Simulation summary

| compound | case | functional | remark | initial-state ΔBE(O 1s) vs. the O mean in the defect-free film [eV] | initial-state O 1s core-level binding energy shift relative to the same atom in the defect-free structure [eV] |
|---|---|---|---|---|---|
| amorphous InGaZnO4 (cooled at 270 K/ps) | O atom (bonded to 4 Zn; 3.16 Å from the defect) at interstitial H (charge -1; as a hydroxyl; nearest metals Zn at 2.5 Å, Ga at 2.6 Å, Zn at 2.6 Å, Ga at 2.8 Å and In at 2.8 Å) | r2SCAN meta-GGA | not checked against measurements; a learned potential made the glass; it may ionize in a larger cell; metals trap two of the electrons, and in HSE06 such forms are almost never as stable as charge +1; without the cell's charged background, about 0.2 eV higher per unit of positive charge; with the core hole its sign may differ | -0.26 | 0.01 |